First-principles data

1. an O vacancy with added S near the interface of amorphous HfO2 on amorphous InGaZn4O7, 0.2 Å into the amorphous HfO2 from interface 1: HISS (remark: one site in one model; shallow levels aren't counted; the passivant doesn't stay bonded at the defect; the defect moves or rebonds away from this site; includes a wider rearrangement of the stack; a more oxidized form may be more stable; its depth differs with its charge) stable charge state q at EF = EV (amorphous InGaZn4O7) 6 e